Simulation summary

cubic Ga$_7$AlAs$_8$ (F-43m), palladium atom occupying an aluminum lattice site, ordered alloy by DFT-HSE06 -> zero phonon line (electron capture at charge 0) 0.88 eV, relaxation energy (electron capture at charge 0) 0.10 eV, mean phonon energy (electron capture at charge 0) 24 meV, lower bound on the Huang Rhys factor (electron capture at charge 0) 4.2, classical barrier to nonradiative capture (electron capture at charge 0) 1.47 eV, emission peak if radiative (electron capture at charge 0) 0.77 eV
cubic MgZn$_7$Se$_8$ (F-43m), platinum atom occupying a magnesium lattice site, ordered alloy by DD-RSH-CAM -> zero phonon line (hole capture at charge -1) 2.06 eV, relaxation energy (hole capture at charge -1) 0.26 eV, mean phonon energy (hole capture at charge -1) 23 meV, lower bound on the Huang Rhys factor (hole capture at charge -1) 11.6, classical barrier to nonradiative capture (hole capture at charge -1) 3.05 eV, emission peak if radiative (hole capture at charge -1) 1.79 eV
Zn4SeS3 (P-43m), interstitial Al, an ordered alloy by DD-RSH-CAM (remark: a lower state may be missing; a charge may not be stable; the guest may have taken a host atom's site; this method missed its lab check on levels) -> zero phonon line (hole capture at charge +2) 2.17 eV, relaxation energy (hole capture at charge +2) 0.84 eV, emission peak if radiative (hole capture at charge +2) 1.33 eV, emission width at 300 K (hole capture at charge +2) 0.52 eV
orthorhombic Si$_2$CN$_4$ (Aea2), lanthanum atom occupying a carbon lattice site by DFT-HSE06 (remark: not checked against measurements) -> zero phonon line (electron capture at charge 0) 3.32 eV, relaxation energy (electron capture at charge 0) 1.52 eV, emission peak if radiative (electron capture at charge 0) 1.79 eV, emission width at 300 K (electron capture at charge 0) 0.78 eV
molybdenite (MoS$_2$) (P6$_3$/mmc), tin atom occupying a sulfur lattice site by DFT-HSE06 -> zero phonon line (electron capture at charge 0) 0.73 eV, classical barrier to nonradiative capture (electron capture at charge 0) 0.55 eV, emission peak if radiative (electron capture at charge 0) 0.58 eV
B20 RuSi, interstitial platinum atom by DD-RSH-CAM (remark: an unsure finite-size correction; a lower state may be missing; a charge may not be stable; this method missed its lab check on levels) -> zero phonon line (electron capture at charge 0) 0.28 eV
monoclinic Al$_7$BN$_8$ (Cm), palladium atom occupying an aluminum lattice site, ordered alloy, Wyckoff position 4b, coordinated by 4 N at an average distance of 1.90 Å by DFT-HSE06 -> zero phonon line (electron capture at charge 0) 2.78 eV, relaxation energy (electron capture at charge 0) 0.73 eV, mean phonon energy (electron capture at charge 0) 82 meV, lower bound on the Huang Rhys factor (electron capture at charge 0) 9.0, classical barrier to nonradiative capture (electron capture at charge 0) 1.43 eV, emission peak if radiative (electron capture at charge 0) 2.05 eV
fluorite CaF$_2$, potassium atom occupying a calcium lattice site by DD-RSH-CAM (remark: this method missed its lab check on levels) -> zero phonon line (electron capture at charge 0) 9.62 eV, relaxation energy (electron capture at charge 0) 3.46 eV, mean phonon energy (electron capture at charge 0) 63 meV, lower bound on the Huang Rhys factor (electron capture at charge 0) 55.2, classical barrier to nonradiative capture (electron capture at charge 0) 2.74 eV, emission peak if radiative (electron capture at charge 0) 6.16 eV
luzonite-type Ga$_3$AlAs$_4$, titanium atom occupying an aluminum lattice site, ordered alloy by DFT-HSE06 (remark: this method missed its lab check on levels) -> zero phonon line (electron capture at charge +1) 1.27 eV, relaxation energy (electron capture at charge +1) 0.13 eV, mean phonon energy (electron capture at charge +1) 27 meV, lower bound on the Huang Rhys factor (electron capture at charge +1) 5.0, classical barrier to nonradiative capture (electron capture at charge +1) 2.37 eV, emission peak if radiative (electron capture at charge +1) 1.13 eV
tetragonal MgZnSe$_2$ (P-4m2), interstitial platinum atom, ordered alloy by DD-RSH-CAM (remark: a lower state may be missing; a charge may not be stable; this method missed its lab check on levels) -> zero phonon line (electron capture at charge +1) 2.63 eV, relaxation energy (electron capture at charge +1) 0.73 eV, emission peak if radiative (electron capture at charge +1) 1.90 eV, emission width at 300 K (electron capture at charge +1) 0.47 eV
tetragonal HfSiO$_4$ (I4$_1$/amd), interstitial nitrogen atom by DD-RSH-CAM (remark: a lower state may be missing; this method missed its lab check on levels) -> zero phonon line (electron capture at charge 0) 4.56 eV, relaxation energy (electron capture at charge 0) 1.79 eV, mean phonon energy (electron capture at charge 0) 87 meV, lower bound on the Huang Rhys factor (electron capture at charge 0) 20.6, classical barrier to nonradiative capture (electron capture at charge 0) 1.07 eV, emission peak if radiative (electron capture at charge 0) 2.77 eV
Al8SbAs7 (F-43m), interstitial Pd, an ordered alloy by r²SCAN with HSE06 band edges (remark: a lower state may be missing) -> zero phonon line (electron capture at charge +1) 1.35 eV, relaxation energy (electron capture at charge +1) 0.17 eV, emission width at 300 K (electron capture at charge +1) 0.24 eV
cubic Ga$_3$AlP$_4$ (P-43m), manganese atom occupying an aluminum lattice site, ordered alloy by r²SCAN with HSE06 band edges (remark: this method missed its lab check on levels) -> zero phonon line (electron capture at charge 0) 1.59 eV, relaxation energy (electron capture at charge 0) 0.23 eV, mean phonon energy (electron capture at charge 0) 31 meV, lower bound on the Huang Rhys factor (electron capture at charge 0) 7.2, classical barrier to nonradiative capture (electron capture at charge 0) 2.06 eV, emission width at 300 K (electron capture at charge 0) 0.27 eV
rhombohedral InSe, interstitial chromium atom by DFT-HSE06 (remark: a lower state may be missing; this method missed its lab check on levels) -> zero phonon line (electron capture at charge +2) 0.82 eV, relaxation energy (electron capture at charge +2) 0.16 eV, mean phonon energy (electron capture at charge +2) 18 meV, lower bound on the Huang Rhys factor (electron capture at charge +2) 8.9, classical barrier to nonradiative capture (electron capture at charge +2) 0.68 eV, emission peak if radiative (electron capture at charge +2) 0.66 eV